Calculated properties

first transition state in the aqueous cleavage of the Si-Si bond of SiH2(OH)-SiH2OH (a cluster model of silicon) by F⁻, 3 further explicit waters, etchant at 1 mol/L, associative path; at this point: Si-F forms by B3LYP-D4/C-PCM => distance between the central Si and the leaving Si 2.346 Å, absolute value of the imaginary frequency 114 cm-1, d(Si–F) of the forming bond 2.204 Å, forming bond–leaving group bond angle 88 deg
gas-phase ligand exchange SiH3N(CH3)2 + Al(CH3)3 → SiH3CH3 + Al(N(CH3)2)(CH3)2 by ωB97X-D3(BJ) => r(Si–N) of the reacting bond in the first reactant 1.72 Å, Mayer bond order (MBO) of the reactive Si–N bond in the first reactant 1.11, q(Si) (Hirshfeld, reactant 1) 0.34 e, r(Al-C) for the reacting bond of reactant 2 1.96 Å, Mayer bond order of the second reactant's reacting aluminum–carbon bond 1.05, Hirshfeld charge of the aluminum atom in the second reactant 0.59 e
ZrO₂ with the monoclinic P21/c structure and 9.38% cationic substitution by Ti, cell and ions relaxed to zero stress, single Zr₂₉Ti₃O₆₄ SQS cell by HSE06 on r2SCAN+rVV10 geometries (remark: not checked against measurements) => top of the occupied states relative to that of the polar Pca2_1 phase, anion-aligned 0.03 eV, conduction band edge relative to that of the polar Pca21 phase, with levels aligned at the anions -0.05 eV
N_O in amorphous In-Zn oxide (In:Zn = 2:1), first shell of the O site before the defect is introduced: Zn at 1.98 Å, In at 2.12, 2.12 and 2.59 Å by r²SCAN (remark: a learned potential made the glass; not checked against measurements, and a related check on crystals missed; a single hole may be bound too weakly; one site in one model) => donor ionization energy (+1/0) 0.56 eV, trap level Et − Ev (+1/0) 0.32 eV
O-precovered W(110) (θ = 0.5 ML, threefold hollows, 2×1 structure), reaction HfCl4 → HfCl3* + Cl*, 1.13 nm² surface unit cell, gas-phase pressure of 10 Pa by transition-state theory on r2SCAN+rVV10 (remark: this method missed its lab check on sticking probabilities; no saddle was found) => log10 of the gross forward rate per site in s⁻¹ at 250 °C, not corrected for the reverse reaction 4.1
intermetallic Ni₁₃In₉ (C2/m), structure optimized with r2SCAN, axes chosen so that a > c > b by r2SCAN + SOC + Boltzmann transport with a constant mean free path (remark: the same calculation in r2SCAN missed its lab check) => ordinary Hall coefficient R0 in the weak-field limit at 295 K, averaged over directions (negative for electron-like carriers) -1.05 ×10⁻¹⁰ m³/C
single Mo atom adsorbed on Cu(110) at a biaxial strain of −1.5% by transition-state theory on r2SCAN+rVV10 (remark: not checked against measurements; the adatom is metastable, as it's lower once it enters or rearranges the surface; functionals disagree on its spin; the prefactor is assumed, and may be tenfold off) => atomic exchange rate per path, adatom with surface atom, at 25 °C 1.2e+09 s⁻¹, atomic exchange rate per path, adatom with surface atom, at 100 °C 5.1e+09 s⁻¹, atomic exchange rate per path, adatom with surface atom, at 250 °C 2.6e+10 s⁻¹, atomic exchange rate per path, adatom with surface atom, at 400 °C 6.6e+10 s⁻¹
amorphous SiO2 with 4.1 F per nm², etch step (*O)2SiF2 + HCl(g) → (*O)SiClF2 + *OH (HCl breaking the Si-O back bond), at the Si that starts bonded to F at 1.56, F at 1.58, O at 1.60 and O at 1.61 Å, whose 1.61 Å bond breaks, 1.45 nm² cell by r2SCAN+rVV10 (remark: one patch of a glass that a learned potential made; one site of one small amorphous model; the surface is metastable, as it has a lower form) => Si-Cl distance at the transition state (a bond that the reaction forms) 2.42 Å, O-H distance at the transition state (a bond that the reaction forms) 1.10 Å, scissile Cl–H bond length in the transition structure 1.66 Å, scissile Si–O bond length in the transition structure 1.77 Å, TS imag. freq. (lower limit) 308 cm-1
gaseous MgH(OiPr), name: hydrido(isopropoxo)magnesium by ωB97M-V without VV10//ωB97X-D3(BJ) (remark: not checked against measurements) => mean static electronic polarisability 10.6 Å³
diamond cubic elemental silicon, Fe interstitial complexed with a substitutional B atom, charge 0, C3v symmetry, local vibrational mode: the highest of 2 found about its light atoms by r²SCAN (remark: further local modes may be missing) => ν_harm 646 cm-1, ω_harm (64-site cell, 1 k-point) 642 cm-1, ω_harm (defect B: ¹¹B → ¹⁰B) 673 cm-1, wavenumber ν̃ in the harmonic approximation (Si-30 replacing one Si-28 atom 2.08 Å away from the defect's B) 643 cm-1
Si₃₂P₄O₇₄ supercell representing PSG with Si/P = 8, reaction P-O + HF → P-F + H-O of one molecule with one P-O bond, at a representative 1.55 Å P–O bond, attacked P coordinated by 4 O, leaving O by 1 P and 1 Si, P–O–Si angle 147° by r2SCAN+rVV10 (remark: the glass is a bond-switching model; the highest of 3 saddles; the H passes by way of another atom; a higher saddle may lie on the way) => theoretical Eg (Γ point, TS) 5.47 eV
Al2Ca (Fd-3m), randomly placed Ca atoms on Al sites, 5.9 per 100 lattice sites, or 9% of the Al sites by r2SCAN on PBEsol geometries => approx. Ca share of PDOS(EF) 54 %, approx. Al share of PDOS(EF) 46 %
a-In–Ga–Zn–O with cation ratio In:Ga:Zn = 2:3:1, metal atom (of those within 4 Å) whose 1s level changes most at interstitial H (charge +1) by LAK ΔSCF on r2SCAN geometries (remark: not checked against measurements; a learned potential made the glass; without the cell's charged background, about 0.2 eV higher per unit of positive charge) => Ga 2p binding energy minus its mean value in the defect-free film (averaged over 5 Ga sites) 0.30 eV, Ga 2p XPS binding-energy shift from the element's average in the defect-free film (lowest of 5 sites occupied by Ga) -0.09 eV, XPS binding-energy shift of Ga 2p from the gallium average in the defect-free film (highest value among 5 sites where the probed atom is Ga) 0.55 eV
non-crystalline InGaZnO₄ formed by cooling at 270 kelvin per picosecond, Ga atom (bonded to 4 O; 3.89 Å from the defect) at an O vacancy holding one H (charge +1; as H on metal; the missing O was bonded to 1 In, 1 Ga and 1 Zn; nearest metals Ga at 1.8 Å, Zn at 1.9 Å, In at 2.2 Å, Zn at 3.2 Å and Ga at 3.2 Å) by r²SCAN (remark: such values missed their lab check; a learned potential made the glass) => ⁷¹Ga C_Q -14.7 MHz, electric-field-gradient (EFG) asymmetry η 0.78
Ru(C2H5)Cp(CO)2 adsorbed on Ru(0001) by optB88-vdW//rev-vdW-DF2 (remark: the same calculation in rev-vdW-DF2 missed its lab check on binding energies) => ΔG_ads (harmonic approximation, 200 °C, 10 Pa) -1.14 eV, ΔG_ads (harmonic approximation, 300 °C, 10 Pa) -0.83 eV, ΔG_ads (harmonic approximation, 400 °C, 10 Pa) -0.51 eV
amorphous Al2O3 with 7.2 OH per nm², reaction Ru(tmm)(CO)3 → Ru(tmm)(CO)2* + CO (Ru(tmm)(CO)3 = tricarbonyl(trimethylenemethane)ruthenium) at a full inhibitor layer of butylphosphonic acid (bound by BuPO3H2 + OH* → PC4H10O3* + H2O; 5.4 per nm²), 1.11 nm² cell by rev-vdW-DF2//r2SCAN+rVV10 (remark: not checked against measurements; a structure isn't fully relaxed; a surface atom is drawn up, over an unknown barrier; from a constrained structure, not a true saddle; one patch of a glass that a learned potential made; the reference layer relaxed to a lower form; the slab has a lower form) => energy of the transition state with respect to the separated reactants 15.30 eV, Ea from the adsorbed state 15.80 eV, ΔETS, inhibited minus uninhibited surface, each at its best site 14.43 eV